## elementary step N2H4* → NH2NH* + H* on CH2CHCH2-covered Rh(111) with 2.0 preadsorbed CH2CHCH2 per nm², simulation cell of 1.01 nm² in the surface plane
harmonic transition-state theory on rev-vdW-DF2 results
remark: this method missed its lab check on clean surfaces' barriers; any barrier to entering the layer is left out
log10 of the reactive uptake coefficient at 300 °C, excluding site blocking by the layer: 0.0

## pristine TiN(100), surface Ti atom (bonded to 5 N, and to Cl of the adsorbate; 0.1 Å above the adsorbate-free surface's top heavy atom; one of 2 alike) beside reacted Cl2 (split into 2 × Cl (on Ti)), at a coverage of 0.86/nm²
PBEsol ΔSCF on r²SCAN+rVV10 geometries results
remark: its lab check passed, but had no case like this; other products may be lower
XPS chemical shift of Ti 2p3/2 from the substrate component: 0.51 eV

## amorphous HfO2 surface bearing 6.7 OH groups per nm², tetrakis(dimethylamido)hafnium adsorbed on a full inhibitor layer of pivalic acid (bound by tBuCOOH + OH* → C5H9O2* + H2O; 3.3 per nm²), surface cell area 1.19 nm², p = 10 Pa
transition-state theory on r²SCAN+rVV10 results
remark: not checked against measurements; one patch of a glass that a learned potential made; with estimated vibrations
log10 of the equilibrium fractional coverage by the intact molecule at 250 °C, ignoring reactions: -10.0

## gas-phase reaction GaMe2(OEt) → GaHMe2 + MeCHO
PBE0-D3(BJ) results
remark: not checked against measurements
molar enthalpy of reaction, Δ_rH_m, at 298 K: 135.8 kJ/mol
entropy change of the reaction at 298 K and 1 bar: 163 J/(mol K)